Computed values

compound & case & functional & remark & Ru 3d5/2 BE (vs. EF, one-point calibration to experiment) [eV] & Ru 3d5/2 binding energy shift relative to the substrate peak [eV] & initial-state component of the Ru 3d5/2 binding energy shift with respect to the substrate line [eV] & Ru 3d5/2 final-state shift vs. the substrate line [eV] \\
\hline
pristine ruthenium (0001) substrate & surface Ru atom (bonded to 9 Ru, and to C and Co of the adsorbate; level with the adsorbate-free surface's top heavy atom) beside intact adsorbed Co(CO)3(NO), adsorbate coverage of 0.99 per nm² & r2SCAN ΔSCF on r2SCAN+rVV10 geometries & its lab check passed, but had no case like this; partly dissociated, with a bond stretched by over 18% & 279.69 & -0.30 & -0.32 & 0.02 \\